Computed values

At the MGGAC level, the (1 1 0) surface plane of RhPSe (space group No. 198) (8.2 Å film) shows an ionization energy of 4.73 eV.